* pair of neutral K and Ba atoms in vacuum, most stable electronic state found within the spin-unrestricted approach: scalar-relativistic MP2 (remark: unlike r2SCAN's) difference between the numbers of majority- and minority-spin electrons at 1 Å 1, difference between the numbers of majority- and minority-spin electrons at 1.4 Å 1
* the gas-phase dissociative electron attachment e⁻ + W(CO)3(NH3) → W(CO)2(NH3)⁻ + CO: PBE0-D3(BJ)//ωB97X-D3(BJ) (remark: not checked against measurements) thermochemical threshold at 0 K 2.25 eV
* pair of neutral Ga and Tl atoms in vacuum, collision: head-on, energy: CM frame, electronic state: lowest found: scalar-relativistic ωB97M-V (remark: not checked against measurements; lacks spin-orbit coupling, which matters here) r_min(E = 1 eV) 2.059 Å, r_min(E = 3 eV) 1.910 Å, r_min(E = 10 eV) 1.678 Å, r_min(E = 30 eV) 1.433 Å, r_min(E = 100 eV) 1.163 Å
* Ru2Si (#62), unsupported (001) film with a thickness of 0.62 nm, made, 10 atomic layers, Si termination top and bottom, bulk-truncated d12(Si–Ru) = 0.24 Å: RPBE on rescaled r²SCAN geometries (remark: this method missed its lab check on elements' work functions) work function 4.36 eV
* amorphous Al2O3 with 7.2 OH/nm², reaction O-[C3H9Si]* + HfCl4 → O-HfCl3* + [C3H9Si]Cl at a full inhibitor layer of (dimethylamino)trimethylsilane (bound by SiMe3(NMe2) + H* → SiC3H9* + C2H7N; 2.7 per nm²), less one molecule per cell,, 1.11 nm² supercell: r²SCAN+rVV10 (remark: one patch of a glass that a learned potential made; the slab has a lower form) Si–Cl distance between the reacting atoms in the transition state 2.33 Å, Hf–O distance between the reacting atoms in the transition state 2.13 Å, Si–O distance between the reacting atoms in the transition state 2.11 Å, Hf–Cl distance between the reacting atoms in the transition state 2.49 Å
* CH2 on Si-terminated Mo5Si3(110): r²SCAN+rVV10//rev-vdW-DF2 (remark: the same calculation in rev-vdW-DF2 missed its lab check) formation energy referenced to gas-phase CH4 and H2 0.61 eV
* pair of neutral C and Na atoms in vacuum, lowest state found, classical two-body scattering using the repulsive portion of V(R), COM collision energy: scalar-relativistic Hartree-Fock (remark: not checked against measurements) transport cross section at 100 eV 1.54 Å², transport cross section at 300 eV 0.777 Å², transport cross section at 1000 eV 0.315 Å², transport cross section at 3000 eV 0.106 Å²
* Si(111):H (one H per top-layer Si), reaction Si-H* + InMe3 → Si-InMe2* + CH4 (ligand exchange on a hydrogen-ended surface), 1.15 nm² supercell: r²SCAN+rVV10 change in the slab's outward dipole per supercell on going from the initial surface to the saddle point 0.30 e Å, q_Hirshfeld(reacting Si) at the TS -0.01 e, q_Hirshfeld(reacting H) at the TS -0.02 e, q_Hirshfeld(reacting In) at the TS 0.48 e, q_Hirshfeld(reacting C) at the TS -0.21 e, change in slab dipole per cell along the outward normal from before to after the step, once any volatile product has left 0.15 e Å